Simulation summary

When initially bare hexagonal La2O3(0001), after adsorbing 7.5 HBr per nm² (1.20 nm² cell) is calculated with r²SCAN+rVV10 (remark: a rebuilt layer, which a real surface needn't reach; from a provisional projection), the average O-La back-bond ICOHP before surface modification (bonds that stay intact, surface O that receives 1 added H) is -3.72 eV and the average O-La back-bond ICOHP after surface modification (unbroken bonds, surface O with 1 added H) is -2.59 eV.